When Gd4Sc2O9 (C2/m) is calculated with r2SCAN, the largest atomic moment is 6.85 μB, the magnetisation is 0.00 T and the lead of parallel spins over the best other order is -3 meV per magnetic atom.
When cesium tetrafluoroborate (I41/amd) is calculated with r2SCAN, the density is 3.57 g/cm³, the energy above competing phases is -232 meV/atom and the cohesive energy is 4.95 eV/atom. Measurements on CsBF4 (barite type, Pnma) find a density of 3.305 g/cm³.
When Rb2TiSi3O9 (P63/m) is calculated with r2SCAN, the formation energy is -2.97 eV/atom.
When lutetium chloride (C2/m) is calculated with HSE06, the calculated band gap is 6.45 eV.
When CaCuSbF (P4/nmm) is calculated with r2SCAN, the formation energy is -1.84 eV/atom.
We ran HSE06+D3 on lithium tetraiodogallate (P21/c) and found that its formation energy is -0.84 eV/atom.
We ran HSE06 on lead hafnate (R3c) and found that its formation energy is -2.57 eV/atom.
We ran r2SCAN on K2LiTlBi2 (Ibam) and found that its magnetic moment is 0.00 μB/atom.
When TiNbSi (P-62m) is calculated with r2SCAN, the density is 5.90 g/cm³, the energy above competing phases is -26 meV/atom, the cohesive energy is 5.98 eV/atom and the states at Fermi level is 0.59 per eV per atom.
When Ca4MgCdSb4 (Cm) is calculated with HSE06, the calculated band gap is 0.87 eV.
We ran r2SCAN on NiCr2Se4 (C2/m) and found that its formation energy is -0.69 eV/atom.
When Mo3TeSe4S (P3m1) is calculated with r²SCAN+rVV10, the density is 6.73 g/cm³, the energy above competing phases is 29 meV/atom, the cohesive energy is 4.51 eV/atom and the states at Fermi level is 0.03 per eV per atom.
We ran r2SCAN on germanium disulfide (I-42d) and found that its calculated band gap is 2.97 eV. In experiments on GeS2 (phase not stated), the band gap is 3.4 eV.
We ran PBEsol, quasi-harmonic to first order on ScTh2PSe4 (C2/c) and found that its mean linear thermal expansion at 300 K by PBEsol is 10.1 10⁻⁶/K, its mean linear thermal expansion from 300 to 1000 K by PBEsol is 10.4 10⁻⁶/K and its mean Grüneisen parameter at 300 K by PBEsol is 1.27.
We ran HSE06 on Ba2Sn (Fm-3m) and found that its calculated band gap is 0.50 eV.
We ran r²SCAN+rVV10 on RbLaCdTe3 (Cmcm) and found that its magnetic moment is 0.00 μB/atom.
We ran r2SCAN on antiperovskite La3AlN (Pm-3m) and found that its density is 5.73 g/cm³, its energy above competing phases is -80 meV/atom, its cohesive energy is 4.92 eV/atom and its states at Fermi level is 0.46 per eV per atom.
When UBeSi (P63/mmc) is calculated with r2SCAN, the magnetic moment is 0.00 μB/atom.
When K3Cu3AlF12 (R-3m) is calculated with r²SCAN+rVV10 (remark: the magnetic order is undecided), the magnetic moment is 0.05 μB/atom.
When ScMgB (Cmcm) is calculated with r2SCAN, the bulk modulus is 62 GPa.
We ran HSE06 on Cs2AuSn2 (I-4) and found that its calculated least direct gap is 1.53 eV.
When V2CoB6 (R-3m) (NM calculation) is calculated with PBE, the density is 5.35 g/cm³, the cohesive energy is 6.37 eV/atom and the states at Fermi level is 0.58 per eV per atom.
When RbFeF3 (P4/mmm) is calculated with r2SCAN, the formation energy is -2.67 eV/atom.
We ran r²SCAN+D4 on CuAu2TaSe4 (P-42m) and found that its formation energy is -0.42 eV/atom.
We ran r2SCAN on Zr3NbCdAl2 (Pmmm) and found that its volume is 19.5 Å³/atom.
When Li4Sm3Sn4 (Immm) is calculated with r2SCAN, the volume is 23.2 Å³/atom.
We ran r2SCAN on WReCo2B2 (Pmn21) and found that its bulk modulus is 365 GPa.
When AgMoCl6 (C2) is calculated with r²SCAN+U+rVV10, the density is 3.38 g/cm³.
When Ag2MnWO6 (Fm-3m) is calculated with r2SCAN, the calculated band gap is 0.78 eV.
When CuWPN4 (I-4) is calculated with PBE, the volume is 12.6 Å³/atom.
When MgCd2O(OH)4 (P-3m1) is calculated with r²SCAN+D3, the formation energy is -1.46 eV/atom.
When LiMoF4 (Pbcn) is calculated with r²SCAN+U, the formation energy is -2.93 eV/atom.